Simulation summary

H4KPd2Sr (P4/mmm); r2SCAN meta-GGA; density: 5.08 g/cm³; cohesive energy: 2.97 eV/atom; states at Fermi level: 0.153 per eV per atom